Computed values

Sr2ZnCdO2Se2 (Cm), in the unit cell of Sr2ZnCdO2Te2 by DD-r2SCANH => computed lowest direct bandgap 3.168 eV
MgIn2SiO6 (R-3) by PBEsol => CBM effective mass 0.29 m_0
TaRhNi (P63/mmc) by HISS (remark: without LO-TO splitting) => maximum zone-center phonon frequency (no LO-TO splitting) 285 cm^-1
rhombohedral BiFeO3 (R3c), +2% biaxial strain in the (10-10) plane by AM05 => maximum spin magnetic moment on a single atom 3.658 Bohr magnetons; vs measured: unstrained BiFeO3 (R3c): ordered moment 3.75 μB (for Fe)
Zr2NbCN (C2) by r²SCAN => mass density 7.085 g/cc, average nearest-neighbor distance ⟨dNN⟩ 2.222 Å, lattice parameter along the a axis 9.731 Å, b-axis lattice constant 5.624 Å, c-axis length 6.147 Å, ∠(a, c) of the conventional cell 122.9 deg
Fr4ZnP2 (R-3m) by PBEsol => hole effective mass (harmonic mean over directions) 0.852 m_0, VRH shear modulus G 6.95 GPa, VRH-averaged elastic modulus E 18.01 GPa, C11 25.18 GPa, C12 10.87 GPa, C13 6.79 GPa
MoNi2 (Fd-3m) by EAM (force field) => mean atomic volume 13 Å3/atom
NaAlTe2 (I-42d) by MVS (remark: doubtful) => CBM effective mass 0.46 m_0
BaCuGa3 (I4mm) by PBEsol (remark: without LO-TO splitting) => maximum zone-center phonon frequency (no LO-TO splitting) 176 cm^-1
TiRu2MoN4 (P3m1) by PBEsol (remark: without LO-TO splitting) => maximum zone-center phonon frequency (no LO-TO splitting) 631 cm^-1
PbSnSeS (Pmm2), +1% biaxial strain in the (100) plane by PBEsol => frequency of the lowest Γ-point optical mode (negative values denote imaginary frequencies) -97.65 cm^-1
Mo2PdSi3 (Amm2) by r2SCAN+SOC => ΔEf -0.1 eV atom⁻¹
GeSn2SiO8 (Cmm2), in the unit cell of HfSn2SiO8 by DD-PBE0 => computed lowest direct bandgap 2.835 eV
YTl2InCl6 (R3) by mBEEF => ΔEf -1.7 eV atom⁻¹
Rb2CdGeSe4 (I-42m), in the unit cell of K2CdGeSe4 by r²SCAN => frequency of the lowest Γ-point optical mode (negative values denote imaginary frequencies) 57.21 cm^-1, relative permittivity εr (electronic contribution, averaged over directions) 5.152, orientationally averaged refractive index in the long-wavelength limit 2.270, birefringence Δn (ne − no) 0.306
Cs2HgPo2 (C2/m) by B1WC => computed lowest direct bandgap 1.888 eV